formula  space group  case  functional  E_vac − E_VBM [eV]
(010) BiSrF5 surface  C2/c  8.0 Å film  hybrid DFT (HSE06)  7.00
ZrBrCl  -  two-dimensional (2D) nanosheet  SG4  4.24
Cr2Ta2O11  R-3m  two-dimensional (2D) nanosheet, 2 layers  r2SCAN+rVV10  8.71
Mg2Cd3Se2Te3  I-4m2  (100) surface, 6.7 Å film  r2SCAN+D4  5.75